Relaxed structures from a DFT study of the reaction O-Cu(dmap)* + H2 → O-CuH* + Hdmap (co-reactant's ligand exchange; following O-H* + Cu(dmap)2 → O-Cu(dmap)* + Hdmap; the grafted Cu is bonded to one O and one OH of the surface; dmap = 1-dimethylamino-2-propoxo) on α-cristobalite SiO2(101) with 4.9 single silanols per nm²

They can include metastable forms and reference structures, such as a clean host or a free molecule. Learned potentials proposed many of the starting structures, and made any amorphous part.

A slab (C5CuH27NO65Si32, net moment 1 μB), relaxed in r2SCAN+rVV10 with the first 40 atoms held:
131
Lattice="12.8567 0 0 -2.0524 12.6918 0 0 0 25" pbc="T T F"
H 7.08 2.814 6
H 3.353 5.987 6
H -0.375 9.16 6
H 8.755 12.333 6
H 1.73 0.184 6.474
H 10.859 3.357 6.474
H 7.132 6.53 6.474
H 3.405 9.703 6.474
O 5.86 1.102 7.332
O 2.133 4.275 7.332
O 11.262 7.448 7.332
O 7.535 10.621 7.332
Si 6.589 2.542 7.355
Si 2.862 5.715 7.355
Si -0.866 8.888 7.355
Si 8.264 12.061 7.355
Si 2.254 0.294 7.843
O 9.266 0.518 7.774
Si 11.383 3.467 7.843
O 5.539 3.691 7.774
Si 7.656 6.64 7.843
O 1.812 6.864 7.774
Si 3.929 9.813 7.843
O 10.942 10.037 7.774
O 0 2.816 7.898
O 9.129 5.989 7.898
O 5.402 9.162 7.898
O 1.675 12.335 7.898
Si 5.232 0.017 8.345
O 2.383 1.84 8.29
Si 1.505 3.19 8.345
O 11.512 5.013 8.29
Si 10.634 6.363 8.345
O 7.785 8.186 8.29
Si 6.907 9.536 8.345
O 4.058 11.358 8.29
O 7.806 2.577 8.414
O 4.078 5.75 8.414
O 0.351 8.923 8.414
O 9.48 12.096 8.414
Si 9.101 1.719 8.851
O 10.408 2.67 8.865
Si 5.377 4.891 8.853
O 6.68 5.847 8.865
Si 1.647 8.064 8.858
O 2.957 9.011 8.865
Si 10.781 11.245 8.851
O -0.771 12.193 8.864
O 5.271 0.672 9.81
O 1.564 3.813 9.831
O 10.672 6.995 9.828
O 6.921 10.138 9.847
O 8.871 1.149 10.345
O 5.19 4.311 10.351
O 1.416 7.507 10.358
O 10.575 10.725 10.368
O 0.113 2.105 11.196
O 9.23 5.3 11.22
O 1.872 11.585 11.182
Si 4.64 0.341 11.252
Si 0.897 3.519 11.264
Si 10.019 6.715 11.27
O 5.512 8.479 11.332
Si 6.294 9.897 11.315
O 3.564 1.501 11.604
O -0.125 4.72 11.603
O 9.01 7.921 11.632
O 5.296 11.109 11.677
Si 9.407 1.326 11.861
Si 5.672 4.489 11.886
Si 1.916 7.67 11.892
Si -1.757 10.894 11.888
O 10.881 0.687 11.991
O 3.384 7.021 12.045
O 7.155 3.896 12.112
O -0.28 10.288 12.061
O 5.819 0.436 12.345
O 9.541 2.888 12.264
O 5.748 6.041 12.313
O 2.031 9.211 12.345
Si 12.387 1.128 12.359
O 2.049 3.499 12.408
Si 8.702 4.265 12.357
O 11.177 6.699 12.4
Si 4.904 7.42 12.404
O 7.478 9.891 12.424
Si 1.278 10.649 12.388
O -1.663 12.438 12.396
Si 3.383 2.642 12.721
O 4.644 3.642 12.815
Si -0.36 5.831 12.756
Si 8.816 9.052 12.774
O 10.071 10.075 12.84
Si 5.062 12.269 12.793
O 8.409 0.544 12.861
O 0.891 6.849 12.852
O 12.493 1.93 13.76
O 8.909 4.967 13.818
O 1.524 11.396 13.775
O 4.943 8.032 13.903
O 3.17 1.821 14.139
H -0.494 4.109 14.157
H 9.814 4.949 14.157
O -0.674 5.062 14.159
O 8.637 8.355 14.231
H 5.716 8.527 14.189
H 8.635 7.391 14.25
O 4.792 11.64 14.262
H 3.864 11.401 14.394
H 0.203 1.528 14.492
H -1.232 9.693 14.626
Cu 0.343 12.484 14.678
H 2.57 2.196 14.803
H 0.47 9.333 14.995
C -0.476 9.679 15.407
O 1.205 0.945 15.55
H 10.525 11.385 15.683
N -0.3 11.031 15.96
H 11.413 0.824 16.097
H -0.799 8.996 16.201
C -1.586 11.569 16.462
H 1.663 10.63 16.558
C 0.586 0.377 16.689
C 12.084 1.006 16.939
C 0.74 11 17.002
H 12.19 2.084 17.065
H 10.966 11.031 17.37
H 0.911 11.998 17.402
H 1.22 0.563 17.57
H 11.628 0.598 17.843
H 0.438 10.333 17.818

A slab (C5CuH29NO65Si32, net moment 1 μB), relaxed in r2SCAN+rVV10 with the first 40 atoms held:
133
Lattice="12.8567 0 0 -2.0524 12.6918 0 0 0 25" pbc="T T F"
H 7.08 2.814 6
H 3.353 5.987 6
H -0.375 9.16 6
H 8.755 12.333 6
H 1.73 0.184 6.474
H 10.859 3.357 6.474
H 7.132 6.53 6.474
H 3.405 9.703 6.474
O 5.86 1.102 7.332
O 2.133 4.275 7.332
O 11.262 7.448 7.332
O 7.535 10.621 7.332
Si 6.589 2.542 7.355
Si 2.862 5.715 7.355
Si -0.866 8.888 7.355
Si 8.264 12.061 7.355
Si 2.254 0.294 7.843
O 9.266 0.518 7.774
Si 11.383 3.467 7.843
O 5.539 3.691 7.774
Si 7.656 6.64 7.843
O 1.812 6.864 7.774
Si 3.929 9.813 7.843
O 10.942 10.037 7.774
O 0 2.816 7.898
O 9.129 5.989 7.898
O 5.402 9.162 7.898
O 1.675 12.335 7.898
Si 5.232 0.017 8.345
O 2.383 1.84 8.29
Si 1.505 3.19 8.345
O 11.512 5.013 8.29
Si 10.634 6.363 8.345
O 7.785 8.186 8.29
Si 6.907 9.536 8.345
O 4.058 11.358 8.29
O 7.806 2.577 8.414
O 4.078 5.75 8.414
O 0.351 8.923 8.414
O 9.48 12.096 8.414
Si 10.782 11.245 8.848
Si 9.1 1.716 8.853
O 10.407 2.669 8.866
Si 5.377 4.892 8.855
O 6.681 5.846 8.866
Si 1.648 8.066 8.856
O 2.957 9.012 8.865
O -0.771 12.195 8.864
O 5.274 0.679 9.807
O 1.566 3.817 9.829
O 10.644 6.979 9.84
O 6.945 10.146 9.837
O 8.868 1.128 10.341
O 5.177 4.329 10.359
O 1.416 7.52 10.36
O 10.591 10.719 10.365
Si 4.649 0.339 11.248
O 0.09 2.12 11.178
O 1.9 11.574 11.174
Si 0.89 3.525 11.257
O 9.245 5.299 11.299
Si 10.025 6.72 11.307
O 5.538 8.46 11.293
Si 6.318 9.881 11.295
O 3.563 1.483 11.612
O -0.116 4.734 11.602
O 5.29 11.076 11.64
O 9.025 7.93 11.687
Si 9.402 1.292 11.861
Si 5.667 4.478 11.896
Si 1.937 7.674 11.887
Si -1.73 10.907 11.878
O 10.883 0.665 11.987
O 3.413 7.036 12.012
O 7.145 3.869 12.09
O -0.253 10.299 12.06
O 5.834 0.431 12.338
Si 12.387 1.131 12.341
O 9.521 2.852 12.265
O 2.042 3.488 12.401
Si 8.686 4.232 12.392
O 5.746 6.022 12.362
O 11.211 6.719 12.408
Si 4.936 7.419 12.387
O 2.061 9.212 12.362
O 7.492 9.903 12.408
Si 1.305 10.651 12.388
O -1.636 12.456 12.364
Si 3.372 2.63 12.722
O 4.637 3.624 12.819
Si -0.335 5.841 12.764
Si 8.838 9.094 12.802
O 10.105 10.102 12.842
Si 5.056 12.223 12.763
O 8.415 0.48 12.857
O 0.927 6.851 12.855
O 12.501 1.93 13.743
O 1.561 11.41 13.769
O 8.819 4.854 13.885
O 5.121 8.037 13.88
H 4.94 8.973 14.018
O 3.14 1.812 14.141
H -0.492 4.115 14.155
H 9.71 5.032 14.207
O -0.619 5.075 14.172
O 4.709 11.507 14.186
O 8.743 8.501 14.307
H 3.752 11.509 14.348
H 0.192 1.505 14.476
H 8.017 7.898 14.491
H -1.134 9.602 14.545
Cu 0.337 12.452 14.677
H 2.534 2.194 14.793
H 0.562 9.297 14.987
C -0.411 9.611 15.357
O 1.16 0.873 15.535
H 10.528 11.267 15.547
H 4.885 0.857 15.837
H 11.339 0.66 15.927
N -0.304 10.968 15.92
H -0.746 8.917 16.136
H 5.233 0.5 16.39
C -1.629 11.46 16.365
C 0.49 0.266 16.626
H 1.642 10.63 16.61
C 11.957 0.85 16.806
H 12.021 1.929 16.952
C 0.686 10.964 17.011
H 10.895 10.897 17.247
H 0.803 11.964 17.423
H 1.065 0.451 17.546
H 11.466 0.414 17.678
H 0.367 10.28 17.806

A slab (C5CuH29NO65Si32, net moment 1 μB), relaxed in r2SCAN+rVV10 with the first 40 atoms held:
133
Lattice="12.8567 0 0 -2.0524 12.6918 0 0 0 25" pbc="T T F"
H 7.08 2.814 6
H 3.353 5.987 6
H -0.375 9.16 6
H 8.755 12.333 6
H 1.73 0.184 6.474
H 10.859 3.357 6.474
H 7.132 6.53 6.474
H 3.405 9.703 6.474
O 5.86 1.102 7.332
O 2.133 4.275 7.332
O 11.262 7.448 7.332
O 7.535 10.621 7.332
Si 6.589 2.542 7.355
Si 2.862 5.715 7.355
Si -0.866 8.888 7.355
Si 8.264 12.061 7.355
Si 2.254 0.294 7.843
O 9.266 0.518 7.774
Si 11.383 3.467 7.843
O 5.539 3.691 7.774
Si 7.656 6.64 7.843
O 1.812 6.864 7.774
Si 3.929 9.813 7.843
O 10.942 10.037 7.774
O 0 2.816 7.898
O 9.129 5.989 7.898
O 5.402 9.162 7.898
O 1.675 12.335 7.898
Si 5.232 0.017 8.345
O 2.383 1.84 8.29
Si 1.505 3.19 8.345
O 11.512 5.013 8.29
Si 10.634 6.363 8.345
O 7.785 8.186 8.29
Si 6.907 9.536 8.345
O 4.058 11.358 8.29
O 7.806 2.577 8.414
O 4.078 5.75 8.414
O 0.351 8.923 8.414
O 9.48 12.096 8.414
Si 10.782 11.245 8.849
Si 9.099 1.716 8.854
O 10.407 2.669 8.866
Si 5.377 4.892 8.855
O 6.681 5.846 8.866
Si 1.648 8.066 8.856
O 2.957 9.012 8.864
O -0.771 12.195 8.864
O 5.273 0.68 9.808
O 1.565 3.816 9.829
O 10.644 6.98 9.839
O 6.947 10.146 9.836
O 8.868 1.129 10.342
O 5.177 4.33 10.359
O 1.415 7.519 10.359
O 10.592 10.719 10.365
Si 4.648 0.341 11.248
O 0.089 2.12 11.179
O 1.896 11.577 11.175
Si 0.889 3.525 11.258
O 9.245 5.3 11.298
Si 10.024 6.721 11.307
O 5.536 8.463 11.292
Si 6.318 9.883 11.295
O 3.564 1.487 11.612
O -0.117 4.735 11.602
O 5.292 11.08 11.636
O 9.024 7.931 11.686
Si 9.401 1.293 11.862
Si 5.667 4.481 11.895
Si 1.937 7.674 11.886
Si -1.731 10.907 11.879
O 10.882 0.666 11.989
O 3.412 7.036 12.012
O 7.145 3.872 12.09
O -0.254 10.3 12.063
O 5.833 0.431 12.339
Si 12.386 1.131 12.343
O 9.52 2.853 12.265
O 2.041 3.489 12.402
Si 8.686 4.233 12.391
O 5.747 6.026 12.36
O 11.211 6.72 12.407
Si 4.936 7.421 12.386
O 2.061 9.213 12.357
O 7.491 9.904 12.408
Si 1.304 10.651 12.388
O -1.637 12.457 12.364
Si 3.372 2.634 12.723
O 4.636 3.63 12.819
Si -0.335 5.842 12.763
Si 8.837 9.095 12.802
O 10.103 10.103 12.842
Si 5.055 12.223 12.762
O 8.413 0.482 12.859
O 0.927 6.852 12.854
O 12.499 1.929 13.745
O 1.564 11.407 13.771
O 8.819 4.856 13.885
O 5.12 8.039 13.879
H 4.94 8.976 14.018
O 3.145 1.816 14.143
H -0.492 4.117 14.157
H 9.709 5.033 14.208
O -0.62 5.078 14.172
O 4.709 11.501 14.181
O 8.742 8.5 14.306
H 3.752 11.502 14.345
H 0.193 1.505 14.477
H 8.019 7.894 14.489
H -1.135 9.608 14.553
Cu 0.342 12.452 14.679
H 2.533 2.192 14.794
H 0.56 9.299 14.993
C -0.412 9.615 15.365
O 1.166 0.878 15.536
H 10.532 11.276 15.556
H 4.915 0.87 15.834
H 11.347 0.672 15.941
N -0.301 10.97 15.928
H -0.749 8.92 16.143
H 5.272 0.499 16.372
C -1.623 11.468 16.373
C 0.5 0.274 16.63
H 1.645 10.628 16.618
C 11.97 0.862 16.817
H 12.036 1.941 16.962
C 0.69 10.965 17.018
H 10.899 10.908 17.257
H 0.809 11.965 17.429
H 1.08 0.46 17.547
H 11.482 0.428 17.692
H 0.37 10.283 17.815

A slab (C5CuH29NO65Si32, net moment 1 μB), relaxed in r2SCAN+rVV10 with the first 40 atoms held:
133
Lattice="12.8567 0 0 -2.0524 12.6918 0 0 0 25" pbc="T T F"
H 7.08 2.814 6
H 3.353 5.987 6
H -0.375 9.16 6
H 8.755 12.333 6
H 1.73 0.184 6.474
H 10.859 3.357 6.474
H 7.132 6.53 6.474
H 3.405 9.703 6.474
O 5.86 1.102 7.332
O 2.133 4.275 7.332
O 11.262 7.448 7.332
O 7.535 10.621 7.332
Si 6.589 2.542 7.355
Si 2.862 5.715 7.355
Si -0.866 8.888 7.355
Si 8.264 12.061 7.355
Si 2.254 0.294 7.843
O 9.266 0.518 7.774
Si 11.383 3.467 7.843
O 5.539 3.691 7.774
Si 7.656 6.64 7.843
O 1.812 6.864 7.774
Si 3.929 9.813 7.843
O 10.942 10.037 7.774
O 0 2.816 7.898
O 9.129 5.989 7.898
O 5.402 9.162 7.898
O 1.675 12.335 7.898
Si 5.232 0.017 8.345
O 2.383 1.84 8.29
Si 1.505 3.19 8.345
O 11.512 5.013 8.29
Si 10.634 6.363 8.345
O 7.785 8.186 8.29
Si 6.907 9.536 8.345
O 4.058 11.358 8.29
O 7.806 2.577 8.414
O 4.078 5.75 8.414
O 0.351 8.923 8.414
O 9.48 12.096 8.414
Si 9.102 1.719 8.844
Si 10.778 11.244 8.843
O 10.407 2.671 8.865
Si 5.378 4.893 8.854
O 6.681 5.848 8.864
Si 1.647 8.066 8.857
O 2.957 9.011 8.865
O -0.771 12.189 8.866
O 5.291 0.628 9.839
O 1.567 3.808 9.833
O 10.653 6.995 9.832
O 6.944 10.148 9.837
O 8.878 1.123 10.327
O 10.536 10.701 10.343
O 5.197 4.328 10.357
O 1.414 7.517 10.36
O 0.127 2.093 11.196
O 1.876 11.561 11.217
Si 4.656 0.31 11.289
Si 0.921 3.501 11.275
O 9.268 5.29 11.262
Si 10.037 6.713 11.294
O 5.533 8.451 11.275
Si 6.314 9.869 11.29
O 3.617 1.496 11.638
O -0.1 4.701 11.626
O 5.284 11.061 11.649
O 9.013 7.901 11.685
Si 9.447 1.3 11.828
Si -1.749 10.858 11.841
Si 5.698 4.48 11.889
Si 1.937 7.662 11.886
O -0.288 10.198 11.945
O 10.91 0.638 11.953
O 3.415 7.026 11.999
O 7.18 3.873 12.083
O 9.574 2.857 12.229
Si 12.417 1.091 12.342
O 5.775 6.03 12.346
O -1.619 12.401 12.338
O 5.817 0.332 12.427
O 2.072 3.467 12.411
Si 8.726 4.228 12.367
O 11.223 6.712 12.393
Si 4.938 7.408 12.372
O 2.047 9.197 12.377
O 7.486 9.887 12.407
Si 1.232 10.608 12.379
O 8.437 0.521 12.825
Si 3.41 2.637 12.769
O 4.68 3.639 12.821
Si -0.331 5.825 12.764
Si 8.827 9.067 12.793
O 10.095 10.071 12.833
Si 5.115 12.211 12.773
O 0.936 6.829 12.855
O 12.519 1.855 13.756
O 1.306 11.36 13.779
O 8.888 4.852 13.858
O 5.115 8.034 13.863
H 4.826 8.942 14.01
O 3.17 1.94 14.225
H -0.409 4.162 14.243
H 9.791 4.979 14.174
O -0.662 5.095 14.181
O 4.969 11.499 14.236
O 8.73 8.483 14.303
H -1.002 9.042 14.385
H -0.004 1.293 14.527
H 8.054 7.819 14.47
H 3.938 1.497 14.598
Cu -0.112 12.009 14.702
H 5.705 11.639 14.835
H 0.646 8.999 15.048
H 8.833 12.336 15.172
C -0.407 9.129 15.291
H 10.274 10.422 15.259
O 0.613 0.268 15.523
H 2.873 12.593 15.605
N -0.605 10.46 15.889
H -0.719 8.352 15.998
H 4.836 0.377 16.174
C 10.818 10.727 16.154
C 9.133 12.569 16.198
H 11.023 0.942 16.369
C 10.598 12.218 16.401
H 1.269 10.457 16.822
H 8.499 12.006 16.888
H 10.471 10.108 16.993
C 0.225 10.606 17.095
H -1.982 12.463 17.44
H 0.101 11.603 17.513
H -0.065 9.858 17.843

A slab (C5CuH29NO65Si32, net moment 1 μB), relaxed in r2SCAN+rVV10 with the first 40 atoms held:
133
Lattice="12.8567 0 0 -2.0524 12.6918 0 0 0 25" pbc="T T F"
H 7.08 2.814 6
H 3.353 5.987 6
H -0.375 9.16 6
H 8.755 12.333 6
H 1.73 0.184 6.474
H 10.859 3.357 6.474
H 7.132 6.53 6.474
H 3.405 9.703 6.474
O 5.86 1.102 7.332
O 2.133 4.275 7.332
O 11.262 7.448 7.332
O 7.535 10.621 7.332
Si 6.589 2.542 7.355
Si 2.862 5.715 7.355
Si -0.866 8.888 7.355
Si 8.264 12.061 7.355
Si 2.254 0.294 7.843
O 9.266 0.518 7.774
Si 11.383 3.467 7.843
O 5.539 3.691 7.774
Si 7.656 6.64 7.843
O 1.812 6.864 7.774
Si 3.929 9.813 7.843
O 10.942 10.037 7.774
O 0 2.816 7.898
O 9.129 5.989 7.898
O 5.402 9.162 7.898
O 1.675 12.335 7.898
Si 5.232 0.017 8.345
O 2.383 1.84 8.29
Si 1.505 3.19 8.345
O 11.512 5.013 8.29
Si 10.634 6.363 8.345
O 7.785 8.186 8.29
Si 6.907 9.536 8.345
O 4.058 11.358 8.29
O 7.806 2.577 8.414
O 4.078 5.75 8.414
O 0.351 8.923 8.414
O 9.48 12.096 8.414
Si 10.782 11.245 8.849
Si 9.1 1.716 8.854
O 10.407 2.669 8.866
Si 5.377 4.892 8.855
O 6.681 5.846 8.866
Si 1.648 8.066 8.856
O 2.957 9.012 8.865
O -0.771 12.195 8.864
O 5.274 0.683 9.804
O 1.563 3.813 9.831
O 10.643 6.982 9.838
O 6.942 10.148 9.837
O 8.871 1.128 10.343
O 5.178 4.329 10.358
O 1.417 7.519 10.36
O 10.593 10.719 10.365
Si 4.65 0.342 11.244
O 0.092 2.121 11.191
O 1.902 11.576 11.171
Si 0.893 3.524 11.264
O 9.253 5.298 11.3
Si 10.026 6.722 11.306
O 5.54 8.461 11.295
Si 6.318 9.884 11.297
O 3.561 1.485 11.606
O -0.111 4.736 11.611
O 5.289 11.075 11.647
O 9.022 7.929 11.686
Si 9.404 1.291 11.864
Si 5.67 4.478 11.894
Si 1.941 7.675 11.885
Si -1.727 10.905 11.879
O 10.885 0.664 11.993
O 3.415 7.036 12.012
O 7.149 3.871 12.086
O -0.249 10.299 12.059
O 5.837 0.439 12.33
O 9.523 2.851 12.267
Si 12.388 1.128 12.352
O 2.048 3.488 12.405
Si 8.69 4.232 12.392
O 5.749 6.022 12.361
O 11.216 6.73 12.401
Si 4.939 7.418 12.387
O 2.067 9.214 12.357
O 7.494 9.906 12.407
Si 1.309 10.653 12.385
O -1.634 12.453 12.368
Si 3.378 2.627 12.722
O 4.641 3.624 12.818
Si -0.334 5.849 12.764
Si 8.838 9.094 12.801
O 10.109 10.097 12.841
Si 5.053 12.228 12.764
O 8.415 0.48 12.86
O 0.932 6.855 12.857
O 12.499 1.918 13.758
O 1.569 11.41 13.767
O 8.82 4.855 13.885
O 5.123 8.033 13.881
H 4.937 8.968 14.022
O 3.156 1.799 14.135
H -0.477 4.14 14.181
H 9.711 5.034 14.208
O -0.632 5.096 14.176
O 4.689 11.523 14.189
O 8.74 8.5 14.305
H 3.727 11.505 14.322
H 0.196 1.499 14.489
H 8.008 7.905 14.49
H -1.15 9.611 14.556
Cu 0.346 12.46 14.674
H 2.597 2.215 14.808
H 0.553 9.294 14.963
C -0.412 9.612 15.353
O 1.176 0.875 15.553
H 10.539 11.272 15.588
H 1.799 4.149 15.745
N -0.286 10.966 15.919
H 11.367 0.675 15.996
H 1.532 3.515 16.032
H -0.735 8.916 16.136
C -1.6 11.461 16.392
H 1.67 10.612 16.567
C 0.528 0.266 16.653
C 12.002 0.855 16.865
H 12.074 1.933 17.017
C 0.726 10.954 16.988
H 10.94 10.896 17.279
H 0.859 11.953 17.399
H 1.123 0.446 17.563
H 11.524 0.417 17.744
H 0.42 10.273 17.791

A slab (C5CuH27NO65Si32, net moment 1 μB), relaxed in r2SCAN+rVV10 with the first 40 atoms held:
131
Lattice="12.8567 0 0 -2.0524 12.6918 0 0 0 25" pbc="T T F"
H 7.08 2.814 6
H 3.353 5.987 6
H -0.375 9.16 6
H 8.755 12.333 6
H 1.73 0.184 6.474
H 10.859 3.357 6.474
H 7.132 6.53 6.474
H 3.405 9.703 6.474
O 5.86 1.102 7.332
O 2.133 4.275 7.332
O 11.262 7.448 7.332
O 7.535 10.621 7.332
Si 6.589 2.542 7.355
Si 2.862 5.715 7.355
Si -0.866 8.888 7.355
Si 8.264 12.061 7.355
Si 2.254 0.294 7.843
O 9.266 0.518 7.774
Si 11.383 3.467 7.843
O 5.539 3.691 7.774
Si 7.656 6.64 7.843
O 1.812 6.864 7.774
Si 3.929 9.813 7.843
O 10.942 10.037 7.774
O 0 2.816 7.898
O 9.129 5.989 7.898
O 5.402 9.162 7.898
O 1.675 12.335 7.898
Si 5.232 0.017 8.345
O 2.383 1.84 8.29
Si 1.505 3.19 8.345
O 11.512 5.013 8.29
Si 10.634 6.363 8.345
O 7.785 8.186 8.29
Si 6.907 9.536 8.345
O 4.058 11.358 8.29
O 7.806 2.577 8.414
O 4.078 5.75 8.414
O 0.351 8.923 8.414
O 9.48 12.096 8.414
Si 10.782 11.245 8.849
Si 9.099 1.716 8.854
O 10.407 2.668 8.866
Si 5.377 4.892 8.855
O 6.681 5.846 8.866
Si 1.648 8.066 8.856
O 2.957 9.012 8.865
O -0.771 12.195 8.864
O 5.273 0.684 9.804
O 1.568 3.816 9.83
O 10.645 6.979 9.84
O 6.943 10.146 9.838
O 8.869 1.128 10.342
O 5.176 4.328 10.358
O 1.416 7.521 10.361
O 10.591 10.72 10.365
Si 4.652 0.338 11.244
O 0.093 2.118 11.177
O 1.908 11.57 11.168
Si 0.893 3.522 11.259
O 9.248 5.298 11.298
Si 10.027 6.718 11.307
O 5.544 8.456 11.297
Si 6.321 9.88 11.299
O 3.56 1.475 11.613
O -0.112 4.732 11.605
O 9.028 7.928 11.688
O 5.291 11.07 11.651
Si 9.403 1.291 11.861
Si 5.668 4.474 11.895
Si 1.939 7.674 11.886
Si -1.727 10.907 11.878
O 10.884 0.664 11.987
O 3.414 7.036 12.011
O 7.147 3.867 12.087
O -0.248 10.303 12.057
O 5.84 0.436 12.329
Si 12.388 1.13 12.341
O 9.522 2.851 12.265
O 2.045 3.482 12.403
Si 8.687 4.23 12.39
O 5.745 6.018 12.364
O 11.214 6.716 12.407
Si 4.938 7.415 12.388
O 2.063 9.211 12.363
O 7.498 9.903 12.408
Si 1.31 10.652 12.383
O -1.635 12.456 12.367
Si 3.374 2.623 12.723
O 4.639 3.617 12.818
Si -0.332 5.839 12.765
Si 8.843 9.093 12.803
O 10.111 10.099 12.843
Si 5.056 12.226 12.766
O 8.418 0.479 12.86
O 0.93 6.85 12.855
O 12.499 1.931 13.742
O 1.569 11.416 13.762
O 8.818 4.853 13.884
O 5.12 8.03 13.883
H 4.938 8.966 14.022
O 3.145 1.801 14.141
H -0.49 4.114 14.156
H 9.708 5.032 14.208
O -0.615 5.075 14.174
O 4.694 11.525 14.192
O 8.748 8.5 14.308
H 3.733 11.507 14.327
H 0.191 1.508 14.476
H 8.024 7.894 14.491
H -1.109 9.593 14.538
Cu 0.34 12.461 14.666
H 2.559 2.197 14.803
H 0.59 9.303 14.982
C -0.387 9.611 15.351
O 1.16 0.873 15.536
H 10.54 11.255 15.533
H 11.337 0.638 15.912
N -0.29 10.97 15.909
H -0.717 8.917 16.132
C -1.619 11.451 16.353
C 0.487 0.256 16.619
H 1.659 10.647 16.597
C 11.949 0.83 16.795
H 12.004 1.908 16.945
C 0.702 10.981 16.997
H 10.907 10.882 17.232
H 0.814 11.985 17.402
H 1.056 0.442 17.544
H 11.457 0.387 17.663
H 0.389 10.302 17.8

A slab (C5CuH27NO65Si32, net moment 1 μB), relaxed in r2SCAN+rVV10 with the first 40 atoms held:
131
Lattice="12.8567 0 0 -2.0524 12.6918 0 0 0 25" pbc="T T F"
H 7.08 2.814 6
H 3.353 5.987 6
H -0.375 9.16 6
H 8.755 12.333 6
H 1.73 0.184 6.474
H 10.859 3.357 6.474
H 7.132 6.53 6.474
H 3.405 9.703 6.474
O 5.86 1.102 7.332
O 2.133 4.275 7.332
O 11.262 7.448 7.332
O 7.535 10.621 7.332
Si 6.589 2.542 7.355
Si 2.862 5.715 7.355
Si -0.866 8.888 7.355
Si 8.264 12.061 7.355
Si 2.254 0.294 7.843
O 9.266 0.518 7.774
Si 11.383 3.467 7.843
O 5.539 3.691 7.774
Si 7.656 6.64 7.843
O 1.812 6.864 7.774
Si 3.929 9.813 7.843
O 10.942 10.037 7.774
O 0 2.816 7.898
O 9.129 5.989 7.898
O 5.402 9.162 7.898
O 1.675 12.335 7.898
Si 5.232 0.017 8.345
O 2.383 1.84 8.29
Si 1.505 3.19 8.345
O 11.512 5.013 8.29
Si 10.634 6.363 8.345
O 7.785 8.186 8.29
Si 6.907 9.536 8.345
O 4.058 11.358 8.29
O 7.806 2.577 8.414
O 4.078 5.75 8.414
O 0.351 8.923 8.414
O 9.48 12.096 8.414
Si 10.782 11.245 8.849
Si 9.099 1.716 8.854
O 10.407 2.668 8.866
Si 5.377 4.892 8.854
O 6.681 5.846 8.866
Si 1.648 8.066 8.856
O 2.957 9.012 8.864
O -0.771 12.195 8.864
O 5.272 0.68 9.806
O 1.565 3.813 9.831
O 10.645 6.98 9.839
O 6.942 10.149 9.836
O 8.868 1.129 10.342
O 5.178 4.328 10.357
O 1.418 7.519 10.36
O 10.593 10.72 10.366
Si 4.647 0.344 11.247
O 0.092 2.118 11.188
O 1.894 11.581 11.179
Si 0.892 3.523 11.263
O 9.25 5.297 11.297
Si 10.026 6.72 11.306
O 5.533 8.464 11.29
Si 6.315 9.885 11.295
O 3.564 1.493 11.608
O -0.113 4.733 11.607
O 5.287 11.078 11.645
O 9.023 7.928 11.685
Si 9.402 1.292 11.862
Si 5.671 4.481 11.892
Si 1.939 7.675 11.886
Si -1.731 10.904 11.881
O 10.882 0.663 11.987
O 3.414 7.036 12.016
O 7.148 3.87 12.086
O -0.253 10.297 12.065
O 5.834 0.438 12.333
Si 12.384 1.127 12.348
O 9.522 2.851 12.266
O 2.043 3.487 12.408
Si 8.689 4.232 12.39
O 5.753 6.027 12.354
O 11.213 6.721 12.406
Si 4.938 7.42 12.384
O 2.064 9.214 12.356
O 7.49 9.903 12.406
Si 1.304 10.651 12.391
O -1.637 12.453 12.371
Si 3.378 2.635 12.724
O 4.639 3.634 12.817
Si -0.334 5.844 12.765
Si 8.835 9.092 12.8
O 10.102 10.098 12.841
Si 5.051 12.228 12.764
O 8.414 0.481 12.86
O 0.928 6.854 12.855
O 12.487 1.921 13.754
O 1.564 11.402 13.776
O 8.818 4.855 13.884
O 5.129 8.035 13.878
H 4.941 8.97 14.021
O 3.167 1.812 14.142
H -0.493 4.123 14.163
H 9.707 5.04 14.206
O -0.619 5.083 14.175
O 4.692 11.52 14.188
O 8.736 8.497 14.304
H 3.731 11.5 14.325
H 0.196 1.515 14.482
H 8.001 7.904 14.488
H -1.207 9.668 14.597
Cu 0.353 12.472 14.675
H 2.558 2.181 14.801
H 0.493 9.312 14.983
C -0.459 9.655 15.385
O 1.201 0.919 15.541
H 10.532 11.349 15.651
N -0.293 11.007 15.943
H 11.405 0.78 16.067
H -0.789 8.969 16.174
C -1.586 11.535 16.436
H 1.667 10.614 16.559
C 0.576 0.342 16.672
C 12.068 0.963 16.914
H 12.168 2.041 17.044
C 0.737 10.976 16.995
H 10.962 10.991 17.339
H 0.897 11.973 17.402
H 1.202 0.527 17.56
H 11.609 0.55 17.814
H 0.43 10.303 17.805
